Simulation summary

With r2SCAN meta-GGA, we obtain for ordered Na1.5Li1.5Hg (Pn-3m) a ΔH_f of -0.17 eV per atom.
Calculations on NiZrF6 (Fm-3m) with DFT (PBE) yield a magnetic moment per atom of 0.00 Bohr magnetons per atom.
With HSE06 hybrid DFT, we obtain for BeTeO4 (I-4) an atomic volume of 15.4 A^3/atom.
With r2SCAN meta-GGA, we obtain for L21 Ni2CuSn a density of 9.61 g cm⁻³, a formation energy with respect to competing phases of 39 meV atom⁻¹, a cohesive energy (E_coh) of 4.21 eV per atom and a density of states at the Fermi level of 0.51 per eV per atom.
With HSE06 hybrid DFT, we obtain for AgNiF3 (R-3) a theoretical min. direct gap of 3.64 eV.
With diffusion Monte Carlo on cohesion (with LDA's fixed nodes, against r2SCAN), we obtain for two-layer pseudowollastonite (CaSiO3) a DMC correction to the cohesive energy of -0.05 eV per atom.
Calculations on Ni2ZnB2 (Cmmm) with r2SCAN+rVV10 yield a density of 7.54 g cm⁻³, a cohesive energy (E_coh) of 5.00 eV per atom and a density of states at the Fermi level of 0.234 per eV per atom.
With r2SCAN meta-GGA, we obtain for Zr5CuSn3 (P63/mcm) an atomic volume of 21.1 A^3/atom.